[GGA-PBEsol] (101)-oriented alpha-cristobalite SiO2 with 4.9 Q3 Si-OH surface sites per nm², band of the antisymmetric C-H stretch of CH3 bonded to Si (6 modes per cell) at the reacting site after the step Hf-O-H* + SiMe3(NMe2) → Hf-O-SiMe3* + HNMe2 (earlier: HfCl4 binds at O-H and loses Cl as HCl, then H2O replaces the grafted group's Cl with OH, releasing HCl (three times)), computational cell 1.6 nm² in area (remark: another conformer than in r2SCAN+rVV10; the product may have lower forms): mean length of the stretching bonds = 1.104 Å